Simulation summary

slab model of the orthorhombic Pca21 Hf0.5Zr0.5O2 (011) surface (free-standing, 8 cation layers), [001] polar axis, Hf and Zr on alternating atomic planes, HF adsorbed on both surfaces at 3 per 37 Å² each
functional: r2SCAN+rVV10
remark: not checked against measurements; sensitive to the arrangement of H
vacuum level step across the film (positive-polarization side minus negative-polarization side): -1.58 eV

slab model of the orthorhombic Pca21 HfO2 (011) surface (free-standing, 8 cation layers), P ∥ c, 2 H2O(ads) per face, 37 Å² cell
functional: r2SCAN+rVV10
remark: not checked against measurements; sensitive to the arrangement of H
vacuum level step across the film (positive-polarization side minus negative-polarization side): -2.43 eV

slab model of the orthorhombic Pca21 ZrO2 (001) surface (free-standing, 6 cation layers), bulk polarization along c, both surfaces with 2 HF adsorbed apiece per 27 Å² cell, surface polarity assigned as cleaved
functional: HSE06 on r2SCAN+rVV10 geometries
remark: not checked against measurements; the film left that phase as it relaxed, and what it became depends on the search; sensitive to the arrangement of H
vacuum level step across the film (positive-polarization side minus negative-polarization side): -0.01 eV

isolated AlN(0001) slab of 3 cation planes built from the P6_3mc wurtzite phase, 2 by 2 cell, the positive face taking up 3 F⁻ and the negative face the same number of H⁺ for every 33 Å²
functional: PBEsol on r2SCAN+rVV10 geometries
remark: not checked against measurements; sensitive to the arrangement of H
vacuum level step across the film (positive-polarization side minus negative-polarization side): 4.57 eV